Calculated properties

According to r²SCAN+rVV10, polar orthorhombic HfO2 doped with 6.25% Sc (cation-site basis) with both compensating (1.56%) and uncompensated (3.12%) vacancies on the O sites (stress-free, single Hf30Sc2O61 special quasirandom structure, collective polarization reversal through the nonpolar tetragonal intermediate) has a mean anion displacement relative to the cations of 0.556 angstrom and a Z* of an anion averaged over its travel of -1.94 e. According to PBEsol on HSE06 geometries, a defect pair of a fluorine interstitial and boron substituting for silicon in alpha-quartz silicon(IV) oxide (charge -1, spin 1/2, about C1 symmetry, nucleus: O with 2 Si at 1.68 to 1.85 Å, 2.01 Å from the atom with the most spin) has a Fermi contact hyperfine coupling a_iso of ¹⁷O of -8.65 MHz, a ¹⁷O anisotropic hfi parameter (A∥ − a)/2 of -79.9 MHz and a N↑ − N↓ in the atom's Voronoi cell of 0.488 electrons. According to harmonic transition-state theory on optB88-vdW//rev-vdW-DF2, the reaction CoCl2* + SiI3* → CoCl* + SiClI3* on the Si-terminated CoSi2(111) surface (remark: the same calculation in rev-vdW-DF2 missed its lab check on barriers; further bonds break past the saddle) has a log10 of the forward rate constant in s⁻¹ at 200 °C, per site at unit coverages of 4.3, a log10 of the forward rate constant in s⁻¹ at 300 °C, per site at unit coverages of 5.8, a log10 of the forward rate constant in s⁻¹ at 400 °C, per site at unit coverages of 6.9 and a common logarithm of the rate constant of the back reaction in s⁻¹ per site, at 300 °C and unit coverages of 12.8. According to r2SCAN, interstitial Mn in zinc-blende SiGe (F-43m) (an ordered alloy, in the lowest form on its migration path) (remark: not checked against measurements) has a P_min (q = +1, E_F at VBM), lowest principal value of the elastic dipole tensor P_ij (P > 0 for expansion) of 3.7 eV, a second-largest principal value of the elastic dipole tensor P_ij at q = +1 with the Fermi level at the valence band edge (positive sign for expansion) of 4.9 eV and a highest principal component of the elastic dipole tensor, P_max (charge state +1, Fermi level at the valence band maximum, positive for expansion of the host) of 4.9 eV. At the r2SCAN level, interstitial N in diamond cubic Si (Fd-3m) (charge 0, Cs symmetry, local vibrational mode: the highest of 4) shows a ν_harm(¹⁵N) − ν_harm(¹⁴N) for isotopic substitution of the defect N of -22.8 cm^-1 and a change in harmonic wavenumber when one silicon-28 atom 1.73 Å from the defect's nitrogen is replaced by silicon-30 of -3.9 cm^-1. At the r2SCAN level, B trapped at a vacancy of Ru in RuAl (Pm-3m) (B next to 7 Ru and 1 Al, one Al atom moved from its own site to a site of Ru, including the vacancy's formation, B taken from B2H6 with release of H2, removed Ru referred to the pure element) (remark: not checked against measurements) shows a solution energy without ZPE correction of 1.96 eV and an E_sol (with ZPE) of 1.57 eV. According to LAK on r²SCAN geometries, an O atom (bonded to 1 In, 1 Ga and 1 Zn; 3.45 Å from the defect) at an O vacancy holding one H (charge +1; as H on metal; the missing O was bonded to 2 In and 1 Ga; nearest metals In at 2.1 Å, In at 2.2 Å, Ga at 2.9 Å, Zn at 3.8 Å and Zn at 4.1 Å) in low-density a-InGaZnO4 model with ρ = 5.53 g·cm⁻³ (remark: such values missed their lab check; a learned potential made the glass) has a NQCC C_Q for ¹⁷O of 4.92 MHz. According to r²SCAN+rVV10, one He atom on free-standing monolayer h-BN with a six-atom hole (one ring) whose 6 rim atoms each carry one H (physisorbed) has a displacement of the most displaced sheet atom of 0.14 angstrom and a net spin moment of 0.00 Bohr magnetons. At the optB88-vdW//rev-vdW-DF2 level, atomic Cl adsorbed on Ni-terminated δ-Ni2Si(100) (axes b < a < c) (remark: the same calculation in rev-vdW-DF2 missed its lab check) shows an adsorption energy E_ads (negative = bound) of -3.51 eV and a formation energy referenced to gas-phase HCl and H2 of -1.31 eV. According to HSE06 on r²SCAN geometries, an O atom (bonded to 4 Zn; 2.97 Å from the defect) at interstitial H (charge -1; as H on metal; nearest metals Zn at 1.6 Å, Zn at 2.0 Å, Zn at 2.5 Å, Zn at 2.7 Å and Zn at 3.1 Å) in amorphous In-Ga-Zn oxide (In:Ga:Zn = 1:1:4) (remark: such values missed their lab check; a learned potential made the glass; usually not the lowest form at this charge) has a NQCC C_Q for ¹⁷O of -1.73 MHz. At the rev-vdW-DF2 level, Co(tmeda)(C2H4)Cl adsorbed on Al/Co-terminated CoAl(110) (tmeda: tetramethylethylenediamine) (remark: this method missed its lab check; a pose with a barely broken bond is lower; some starts fell apart, so it may be short-lived) shows a ΔE_f (vs. Co(s), CH4(g), NH3(g), HCl(g), H2(g)) of 5.20 eV. According to transition-state theory on HSE06-D3(BJ)//r²SCAN+rVV10, trichloro(cyclopentadienyl)hafnium adsorbed on model native oxide of Mo: a-MoO3, 4.1 OH nm⁻² (A = 1.46 nm² per cell) (remark: not checked against measurements; one patch of a glass that a learned potential made) has an activation energy of non-dissociative desorption at 250 °C (Arrhenius) of 0.77 eV, a log10 k_des (k_des in s⁻¹) for desorption of the intact molecule at 150 °C of 9.0, a log10 k_des (k_des in s⁻¹) for desorption of the intact molecule at 250 °C of 10.8, a log10 k_des (k_des in s⁻¹) for desorption of the intact molecule at 350 °C of 12.0 and a log10 k_des (k_des in s⁻¹) for desorption of the intact molecule at 450 °C of 12.8. At the PBEsol level, antipolar orthorhombic (Pbca) Hf0.5Zr0.5O2 with Si on 6.25% of the cation sites (clamped to the polar phase's (111) plane at 0% biaxial strain, in its own lowest orientation, one quasi-random Hf15Zr15Si2O64 cell) (remark: not checked against measurements) shows an energy relative to the polar orthorhombic Pca2_1 film of 19.5 meV per formula unit. According to HSE06 ΔSCF on r²SCAN+rVV10 geometries, a Cl atom (bonded to Al of the surface) of reacted BCl3 (split into BCl2 (on Al and N) and Cl (on Al)) on bare, unpassivated (10-10) AlN (surface coverage 1.08 nm⁻²) (remark: not checked against measurements; other products may be lower) has an E_B(Cl 2p3/2) − E_B(Cl 2p3/2, Cl bonded to B in BCl3 gas) of -4.01 eV. According to scalar-relativistic PBE0, a pair of neutral Kr and Pb atoms in vacuum (pair energy minus the sum of the isolated-atom energies, lowest state found) (remark: not checked against measurements; lacks spin-orbit coupling, which matters here) has a potential energy of interaction with the atoms 3 Å apart of 0.030 eV and a potential energy of interaction with the atoms 3.25 Å apart of -0.038 eV. At the B3LYP-D4/C-PCM level, the first transition state in the aqueous oxidation of the Si-C bond of Si(OH)3-CH2SiH3 (a cluster model of SiC or SiCO) by peracetic acid (3 further explicit waters, etchant at 1 mol/L, multistep oxidation; at this point: Si-O forms and H transfer) shows a length of the Si–C bond to the leaving group of 1.857 angstrom, an imaginary-mode frequency ν_i (magnitude) of 110 cm^-1, a silicon–oxygen separation along the forming bond of 2.420 angstrom and a ∠(incoming group···central atom–leaving group) of 79 °.